## unmodified NiAl (110) surface, ordered monolayer of the phosphonic acid C4H11O3P (R-PO(OH)2 → RPO3* + H2, R = butyl), Γ = 4.33 molecules nm⁻², 1/cell
rev-vdW-DF2 results
remark: this kind of calculation missed its lab check; such changes were mostly too negative
overlayer-induced change in work function ΔW: -2.10 eV